BaNi2Zn9 [I41/amd], (001) surface, no spin by r2SCAN → surface energy 1.08 J/m^2
Th2C [R-3m, No. 166] by r2SCAN → ρ_calc 10.57 g/cc, cohesive energy per atom 6.76 eV per atom
chalcopyrite MgSiAs2 [I-42d, No. 122] by r2SCAN → average volume per atom 23.4 Å3/atom
Cr5B3 [I4/mcm] by r2SCAN → magnetization M 0.00 μB/atom
Sc7Tl3 [Cmmm, No. 65] by r2SCAN → average volume per atom 23.2 Å3/atom
MgSiAsP [I212121, No. 24] by r²SCAN+rVV10 → heat of formation -0.46 eV per atom
HfNb6Mo2(203) slab [C2/m, No. 12] by r2SCAN → workfunction 4.52 eV
Pr2Mn3CoGe4 [P-4m2, No. 115] by r2SCAN → bulk modulus K 91 GPa
CaCuF4 [I4/mcm, No. 140], element: Cu by r²SCAN+U+V (U and V by linear response) → maximum atomic moment m_max within r²SCAN+U+V 0.80 μB
BiScO4 [Cmmm, No. 65] by a learned potential, quasi-harmonic to first order, on a structure that the potential relaxed and DFT didn't → axial thermal expansivity (1/c)(dc/dT) at 300 K from an ML potential 6.0 ppm/°C
Co2AlSi [Fm-3m, No. 225], pair: Al Si by a learned potential → minimum ΔE_swap for one atom pair (MLIP energies and geometries, no DFT relaxation) 0.04 eV, MLIP energy of the most stable alternative ordering relative to the crystal (smallest cells, or any cell if clearly below the crystal, relaxed with the MLIP but not DFT) -3 meV atom⁻¹
ordered AuI1.5Br0.5(100) slab [P-1, No. 2] by r²SCAN+rVV10 → surface energy 0.16 J/m^2
ordered ZnTe0.5Se0.5(01-18) slab [R3m, No. 160] by r2SCAN → surface energy 0.33 J/m^2
La3CoCu [P-1] by r2SCAN → G-modulus 10 GPa, Young's modulus 27 GPa
Mn6Fe7 [I4/mmm] by r2SCAN → ρ_calc 7.27 g/cc, decomposition energy ΔEd (compound minus competing phases) 27 meV atom⁻¹, cohesive energy per atom 3.98 eV per atom
Ta4GaC3 [P63/mmc, No. 194] by PBEsol+DMFT at 600 K with a fixed double counting → magnetic-ion PDOS normalized to the total DOS at the poorer DMFT gap edge (0 when the gap is absent or determined by a wide band) 0.00 %